rev-vdW-DF2 gives Cu(cyclo[CCHCHCHCH])(P(CH3)3) adsorbed on Cu(111) a shortest adsorbate-surface Cu-Cu bond length of 2.47 Å, a shortest C–Cu bond length between adsorbate and surface of 2.07 Å, a d_Cu–P of the adsorbed species of 2.21 Å, a r_max(C–P), adsorbate-internal bonds of 1.84 Å, a d_Cu–C of the adsorbed species of 1.95 Å and a maximum C-C bond length within the adsorbate of 1.46 Å.
rev-vdW-DF2 predicts that Cu(hfac)2 adsorbed on Al-terminated θ-CuAl2(001) precovered with 2.7 C2H5 per nm² (1.83 nm² cell, hfac: hexafluoroacetylacetonate) (remark: the surface itself rearranges; it may split as it lands) has a shortest adsorbate-surface Cu-Cu bond length of 2.40 Å, a shortest Cu–Al bond length between adsorbate and surface of 2.56 Å, a shortest O–Al bond length between adsorbate and surface of 1.78 Å, a shortest C–Al bond length between adsorbate and surface of 2.15 Å, a shortest F–Al bond length between adsorbate and surface of 2.26 Å and a r_max(Cu–O), adsorbate-internal bonds of 2.12 Å.